vdW-DF-cx predicts that MoNbSe$_2$Te$_2$ (P3m1) (remark: doubtful: it includes the strain energy of another functional's geometry) has an enthalpy of formation of -0.5 eV atom⁻¹.

PBEsol predicts that Cd3Hg3S4Se2 (Cm) (-0.8% uniaxial strain along [100]) has an energy difference ΔE with respect to the unstrained lattice of 0.241 meV per atom and a uniaxial stress (tension positive) of -0.358 GPa.

PBE gives Ga$_2$Ni$_7$Ge$_2$ (P$\bar{6}$m2) a total magnetic moment per atom of 0.0 μB/atom.

PET-OMAD-S (machine-learned potential) gives ordered GaTe$_{0.5}$Se$_{0.5}$ (Fmmm) ((001) plane strained biaxially by +1%) a volume per atom of 25 Å^3/atom.

LDA gives rock-salt TiN (Fm-3m) (+1.5% uniaxial strain along [111], other dimensions held) a D(E) averaged from about 0.2 eV below to about 0.2 eV above E$_F$ of 0.431 states/eV per atom and a mean Fermi velocity ⟨v$_F$⟩ of 6.909 10⁵ m/s.

LDA gives YFe5 (P6/mmm) a total magnetic moment per atom of 1.4 μB/atom.

PBEsol gives Ti$_2$Zr$_3$HfN$_6$ (Cm) ((001) plane strained biaxially by +1%) a volume per atom of 11 Å^3/atom.

r²SCAN predicts that CoCdSe$_2$ (R3m) has a D(E) averaged from about 0.2 eV below to about 0.2 eV above E$_F$ of 0.204 states/eV per atom, a mean Fermi velocity ⟨v$_F$⟩ of 1.935 10⁵ m/s, a spin polarisation in the vicinity of the Fermi level of -26.96 % and a highest spin magnetic moment among all atomic sites of 2.415 μB.

MACE-MPA-0 (machine-learned potential) predicts that Mg$_4$TeO$_7$ (F$\bar{4}$3m) has a polycrystalline P-wave velocity of 6.812 km s⁻¹, a shear sound speed (polycrystalline) of 3.413 km s⁻¹ and a Debye temperature Θ$_D$ from the average sound velocity of 476.8 K.

PET-OMAD-S+D3(BJ) (machine-learned potential) gives rutile germanium oxide (P4$_2$/mnm) a G$_{VRH}$ of 127.4 GPa, a polycrystalline Young's modulus (Hill) of 323.7 GPa, a second-order elastic constant C$_{11}$ of 285.2 GPa, a second-order elastic constant C$_{12}$ of 198.9 GPa, a second-order elastic constant C$_{13}$ of 166.4 GPa and a second-order elastic constant C$_{33}$ of 540.3 GPa. In the lab, it shows a shear modulus of 150.8 GPa (rutile structure, 298 K, isotropic average), a Young's modulus of 378 GPa (tetragonal, isotropic average), a C11 of 337.2 GPa (rutile structure, 298 K), a C12 of 188.2 GPa (rutile structure, 298 K), a C13 of 187.4 GPa (rutile structure, 298 K) and a C33 of 599.4 GPa (rutile structure, 298 K).

PET-OMat-S (machine-learned potential) gives TaVIr2 (P4/mmm) an enthalpy of formation of -0.6 eV atom⁻¹.

PBE predicts that GaAlAsSb (Pmm2) (remark: doubtful: the gap is so narrow that the bands may be crossed or inverted) has a calculated minimum vertical band gap of 0.197 eV.